Computed values

Calculations on elemental silicon (space group Fd$\bar{3}$m, #227) (in shear on (111) along [11-2], other stresses relaxed) with r2SCAN yield a stored elastic energy under 1.4% shear deformation of 0.7 meV/atom, a stored elastic energy under 3.5% shear deformation of 4.5 meV/atom, a stored elastic energy under 7% shear deformation of 17.7 meV/atom, a stored elastic energy under 10.5% shear deformation of 38.4 meV/atom, a stored elastic energy under 14% shear deformation of 65.5 meV/atom and a stored elastic energy under 17.5% shear deformation of 97.3 meV/atom.